niobium subnitride in P-31m, No. 162, interstitial chlorine (Cl$_\text{i}$), another low-lying site, Cl displaces N and occupies its site, adjacent to 6 Nb (host N off the lattice sites), 0.04 Å from the nearest ideal N site | r²SCAN (remark: not checked against measurements; the lowest interstitial has a host atom off its site, which may take a high barrier to reach) | relative energy (above r2SCAN's most stable site, which has Cl next to 6 Nb and 1 N, host N displaced off the lattice sites; without zero-point energy) 0.01 eV
tantalum(III) nitride in P-62m, No. 189, interstitial iodine (I$_\text{i}$), another low site, I takes a site of N and pushes that atom out, I next to 5 Ta and 5 N, host Ta/N displaced off the lattice sites, 0.41 Å from the nearest ideal N site | RPBE on rescaled r2SCAN geometries (remark: not checked against measurements; the small cell strains the interstitial, raising its energy) | relative energy (above r2SCAN's most stable site, which has I next to 5 Ta and 5 N, host Ta/N displaced off the lattice sites; without zero-point energy) 0.07 eV
Al$_3$Ni$_2$ in P-3m1, No. 164, interstitial nitrogen (N$_\text{i}$), additional low-energy N_i geometry, neighbors Al ×4 and Ni ×1, nearest perfect-crystal Ni site 1.58 Å away | PBEsol on rescaled r2SCAN geometries (remark: not checked against measurements; the lowest interstitial has a host atom off its site, which may take a high barrier to reach) | relative energy (above r2SCAN's most stable site, which has N next to 4 Al, host Ni displaced off the lattice sites; without zero-point energy) 0.04 eV